orthorhombic NaYZnSe₃ (Cmcm, No. 63) / r2SCAN+rVV10, averaged at 300 K / direction-averaged hole mass: 0.99 m_0
cubic Mg₂RhH₆ (Fm3̄m, No. 225) / r2SCAN / theoretical density: 3.67 g/cc / formation energy with respect to competing phases: 72 meV/atom / atomisation energy per atom: 2.81 eV per atom / total density of states (TDOS) at E_F: 0.22 per eV per atom
tetragonal BaMgSn (P4/nmm, No. 129) / r2SCAN+rVV10 / formation energy: -0.71 eV per atom
CsZrBrCl6 (P-1) / r2SCAN+rVV10 / mean atomic volume: 31.5 Å³/atom
orthorhombic Pb₂InNb₃O₁₀ (Pmc2₁, No. 26) / r2SCAN / electron band mass: 0.69 m_0
rhombohedral ordered In₀.₂₅Ga₀.₇₅ (R3̄m, No. 166) / PET-OMAD, harmonic (on a structure that the potential relaxed and DFT didn't) / frequency of the softest zone-centre optic mode with a machine-learning interatomic potential (negative when imaginary): 45 cm⁻¹ / MLIP highest zone-center phonon frequency without the non-analytical correction: 187 cm⁻¹ / lowest cell-doubling zone-boundary phonon frequency (MLIP, imaginary modes shown as negative): -37 cm⁻¹ / wavenumber of the largest imaginary mode from a machine-learned force field (written as negative, 0 if absent): -37 cm⁻¹ / maximum phonon frequency (machine-learning potential): 187 cm⁻¹
NaPtGa2 (Fm-3m) / r2SCAN / net spin moment: 0.00 μB/atom
rhombohedral Sc₃Be₂Si₂As (R3̄m, No. 166) / r2SCAN+rVV10 / net spin moment: 0.00 μB/atom
KTl3 (P63/mmc) / r2SCAN / mean atomic volume: 34.4 Å³/atom
monoclinic FePS (P2₁/c, No. 14) / Slack's formula on r2SCAN's elastic constants / lattice thermal conductivity at room temperature from the Slack model: 59.8 W m⁻¹ K⁻¹
KCdSb (P63/mmc), temperature: 600 / self-consistent phonons (a learned potential corrected by r2SCAN, on DFT's structure as the potential relaxed it when warm) / dynamical stabilization temperature (SCPH, r2SCAN-corrected potential): 0.0 K / degree of anharmonicity σ at 600 K from SCPH with a machine-learned potential corrected to r2SCAN, neglecting zero-point vibrations: 0.36
monoclinic NaB₂F₇ (C2/c, No. 15) / r2SCAN+rVV10 / mean atomic volume: 13.3 Å³/atom
orthorhombic Zn₂BeTe₃ (Imm2, No. 44) / HSE06 / computed band-gap energy: 2.78 eV
rhombohedral NaIO₃ (sodium iodate) (R3c, No. 161) / HSE06 / computed smallest direct gap: 3.96 eV
InAlS3 (P21) / r2SCAN / lowest direct bandgap of the r²SCAN bands used as model input: 2.62 eV
rhombohedral bismuth(III) iodide / r2SCAN+D4 / electron band mass: 0.93 m_0